Within r2SCAN, the (111) face of Cu₂CdSiSeS₃ in Cm, no. 8 is found to have a surface energy γ of 0.5 J m-2.
Within r2SCAN, MgRhIn₄ in I4/mcm, no. 140 is found to have a formation energy of -0.3 eV per atom.
Ta4Nb4Ru in I4/mmm was studied in r2SCAN+rVV10, where its γ (most stable face and termination) equals 2.47 J m-2 and its work function ϕ of the energetically favoured termination of the easiest-to-form crystal face equals 4.76 eV.
SrZn₂As₂ in P3̄m1, no. 164 was studied in HSE06, where its calculated min. direct gap equals 1.14 eV and its calculated electronic band gap E_g with SOC included equals 1.03 eV.
Within a hydrogen-like model (on r2SCAN's band mass), a Sn atom occupying an Al lattice site (Sn_Al) in Ga₃AlP₄ in P4̄3m, no. 215 (remark: a hydrogen-like estimate) is found to have an E_C − E_D (HSE06) of 0.04 eV and a deepest defect level from the nearest band edge (HSE06) of 0.04 eV.
Within r2SCAN, the (101̄4) face of Sc₂ZnO in R3̄m, no. 166 is found to have a work function φ of 3.1 eV.
FeGa₈Sn₇F₄₀ in C2, no. 5 was studied in r2SCAN, where its modulus of elasticity in shear equals 19 GPa and its E equals 45 GPa.
Within r2SCAN, Na₅AgGe₂S₇ in C2/c, no. 15 is found to have a formation energy of -1.0 eV per atom.
An As atom occupying a Te lattice site (As_Te) in Cd₄Te₃Se in P4̄3m, no. 215 was studied in r2SCAN+rVV10, against HSE06's band edges, where its acceptor ionisation energy (E_A − E_V) equals 0.42 eV and its depth of the defect's deepest level from the nearer band edge equals 0.42 eV.
Within G0W0 from r2SCAN (with r2SCAN's spin-orbit coupling added), MgHgO2 in R-3m is found to have a calculated minimum direct band gap (G0W0+SOC) of 3.98 eV and a smallest vertical gap minus band gap by single-shot GW including spin-orbit effects of 0.55 eV.
Gd₂Te₅ in Cmcm, no. 63 was studied in r2SCAN, where its modulus of elasticity in shear equals 20 GPa and its E equals 51 GPa.
The (011̄1) face of Ho₂O₂Se in P3̄m1, no. 164 was studied in r2SCAN+rVV10, where its surface energy γ equals 0.9 J m-2.
The (010) surface of In2AlN3 in Cmc21 was studied in r2SCAN, where its surface energy γ equals 1.7 J m-2.
Within the study of a defect (r2SCAN, against HSE06's band edges), a Cr atom occupying a Ge lattice site (Cr_Ge) in Be₂SnGeP₄ in I4̄, no. 82 is found to have a formation energy of the defect with the Fermi level at mid-gap, under growth conditions that favour it of 1.30 eV and a defect formation energy at mid-gap on the lowest-energy site under the most favorable growth conditions of 1.30 eV.
double perovskite Sr₂SmNbO₆ was studied in HSE06, where its V/N equals 14 Å^3/atom.
Within r2SCAN, a neutral O vacancy (V_O) in TiSi₂O₆ in C2/c, no. 15 (O-rich limit) is found to have a formation enthalpy of 5.6 eV.